r2SCAN+rVV10 run on CsCuWS₄ (cesium copper tungsten sulfide) [I4̄], (100) surface plane, against: water finished: semilocal IP = 5.73 eV, χ (semilocal DFT) = 3.78 eV
DFT (r2SCAN) run on Y₃ScO₆ (yttrium scandium oxide) [R3̄], (213̄4) surface plane (remark: about 0.3 eV less on a face of like energy) finished: semilocal IP = 5.53 eV, χ (semilocal DFT) = 0.34 eV
DFT (r2SCAN) run on Tl₃BaCdTa₃O₁₄ [R3̄m], (112̄0) surface plane (remark: a learned potential puts a cut that couldn't be used 0.09 J/m² lower) finished: semilocal IP = 6.83 eV, χ (semilocal DFT) = 5.47 eV
r2SCAN+rVV10 run on Sr₄Bi₂ScInO₁₂ [P1̄], (001) surface plane, against: water (remark: from the mean of two faces 1.7 eV apart; about 1.5 eV more on a face of like energy; a learned potential puts a cut that couldn't be used 0.10 J/m² lower) finished: semilocal IP = 5.36 eV, χ (semilocal DFT) = 3.27 eV
r2SCAN+rVV10 run on TlI-type silver chloride, (010) surface plane (remark: about 0.5 eV less on a face of like energy; the crystal distorts in a learned potential) finished: semilocal IP = 6.33 eV, χ (semilocal DFT) = 5.34 eV; vs expt.: AgCl (Fm-3m): ionisation energy = 7.55 eV (UPS), electron affinity = 3 eV
r2SCAN+rVV10 run on Rb2LiCuSeS [Pmm2], (111) surface (remark: a learned potential puts a cut that couldn't be used 0.09 J/m² lower) finished: semilocal IP = 3.10 eV, χ (semilocal DFT) = 1.78 eV
r2SCAN+rVV10 run on MnHfO₄(AsO₄) [P2₁/m], (001) surface plane finished: semilocal IP = 8.54 eV, χ (semilocal DFT) = 6.64 eV
r2SCAN+rVV10 run on Mg₃WN₄ (magnesium tungsten nitride) [Pmn2₁], (010) surface plane (remark: about 1.5 eV less on a face of like energy) finished: semilocal IP = 6.33 eV, χ (semilocal DFT) = 2.64 eV
r2SCAN+rVV10 run on InBrCl₂ [C2/m], (001) surface plane finished: semilocal IP = 7.92 eV, χ (semilocal DFT) = 4.34 eV
r2SCAN+rVV10 run on α-Zn2V2O7 [C2/c], (11-1) surface (remark: about 0.5 eV more on a face of like energy) finished: semilocal IP = 7.38 eV, χ (semilocal DFT) = 4.67 eV
r2SCAN+rVV10 run on HgF2 [P42/mnm], (101) surface finished: semilocal IP = 7.84 eV, χ (semilocal DFT) = 6.33 eV
r2SCAN+rVV10 run on LuYO₂(O₂) [P2₁/m], (111̄) surface plane finished: semilocal IP = 5.86 eV, χ (semilocal DFT) = 1.55 eV
r2SCAN+rVV10 run on ordered Mg₀.₅Cd₀.₅Te [I4̄2d], (110) surface plane finished: semilocal IP = 5.85 eV, χ (semilocal DFT) = 3.60 eV
r2SCAN+rVV10 run on Cs₈As₂Se₉ [P1̄], (011̄) surface plane finished: semilocal IP = 3.74 eV, χ (semilocal DFT) = 2.11 eV
DFT (r2SCAN) run on Al2Se3 [Cc], (010) surface (remark: edges about 0.6 eV deeper on a face of like energy) finished: semilocal IP = 5.92 eV, χ (semilocal DFT) = 3.41 eV
r2SCAN+rVV10 run on ordered Cs₀.₅Na₀.₅Se [P6₃/mmc], (0001) surface plane finished: semilocal IP = 3.03 eV, χ (semilocal DFT) = 2.23 eV
r2SCAN+rVV10 run on RaHfN₂ (radium hafnium nitride) [P4/nmm], (001) surface plane finished: semilocal IP = 1.56 eV, χ (semilocal DFT) = 0.21 eV
r2SCAN+rVV10 run on Ti₃Ta₂WO₁₄ (titanium tantalum tungsten oxide) [P2₁/m], (001) surface plane finished: semilocal IP = 8.81 eV, χ (semilocal DFT) = 7.39 eV
r2SCAN+rVV10 run on caesium sulfide [P6₃/mmc], (0001) surface plane finished: semilocal IP = 1.78 eV, χ (semilocal DFT) = -0.58 eV
r2SCAN+rVV10 run on Cr2Ge3O12 [C2/c], (100) surface finished: semilocal IP = 8.33 eV, χ (semilocal DFT) = 6.89 eV
r2SCAN+rVV10 run on NaLuTe₂ (sodium lutetium telluride) [R3̄m], (101̄4) surface plane (remark: about 1.9 eV less on a face of like energy) finished: semilocal IP = 4.90 eV, χ (semilocal DFT) = 3.39 eV
r2SCAN+rVV10 run on KBa(NH)(NH₂) [P2₁/m], (001) surface plane (remark: the crystal distorts in a learned potential) finished: semilocal IP = 2.21 eV, χ (semilocal DFT) = 0.77 eV
r2SCAN+rVV10 run on copper aluminum ditelluride [P4̄m2], (001) surface plane finished: semilocal IP = 4.58 eV, χ (semilocal DFT) = 3.43 eV
r2SCAN+rVV10 run on Hf₂TiGeO₈ [I4̄], (001) surface plane, against: Si finished: semilocal IP = 8.02 eV, χ (semilocal DFT) = 4.30 eV
DFT (r2SCAN) run on stannous sulfate [Pnma], (100) surface plane (remark: about 1.5 eV less on a face of like energy; the crystal distorts in a learned potential) finished: semilocal IP = 8.28 eV, χ (semilocal DFT) = 3.57 eV
r2SCAN+U+rVV10 run on MnCrHfO₇ (manganese chromium hafnium oxide) [P3̄], (0001) surface plane finished: semilocal IP = 9.17 eV, χ (semilocal DFT) = 6.58 eV
r2SCAN+D3 run on Li₂HfI₆ (lithium hafnium iodide) [R3̄], (0001) surface plane finished: semilocal IP = 6.50 eV, χ (semilocal DFT) = 4.04 eV
r2SCAN+rVV10 run on ordered Mg₀.₇₅Cd₀.₂₅S [I4/mmm], (001) surface plane, against: water finished: semilocal IP = 5.07 eV, χ (semilocal DFT) = 3.61 eV
r2SCAN+U+rVV10 run on nickel metavanadate [C2/m], (2̄01) surface plane finished: semilocal IP = 9.24 eV, χ (semilocal DFT) = 6.72 eV
r2SCAN+rVV10 run on HgAl2SiSe4S2 [P-4], (001) surface finished: semilocal IP = 6.38 eV, χ (semilocal DFT) = 4.68 eV
r2SCAN+rVV10 run on GaTi₂VO₈ (gallium titanium vanadium oxide) [Cmce], (001) surface plane, against: Si finished: semilocal IP = 7.61 eV, χ (semilocal DFT) = 6.24 eV
r2SCAN+rVV10 run on Cs2LiCuTe2 [Pccm], (010) surface finished: semilocal IP = 1.62 eV, χ (semilocal DFT) = 0.32 eV